Computed values

Within rev-vdW-DF2, a neutral B vacancy (site 1 of 2) in BN in P-6m2 (48-atom cell, B-rich) is found to have a formation energy of 10.03 eV.

The (0001) surface of C40 CrSi2 in P6222 (4.2 Å film) was studied in optB86b-vdW, where its magnetic moment equals 0.54 μB per atom.

Within DFT-LDA, a neutral N interstitial in Ga3Al3N5P in P3m1 (36-atom cell, from the pure elements) (remark: doubtful: it includes the strain energy of another functional's geometry) is found to have a formation energy of -1.02 eV.

Co2Ni2Si7Ge in Fmm2 was studied in DFT (PBE), where its density of states within about 0.4 eV of the Fermi level equals 0.228 states/eV per atom.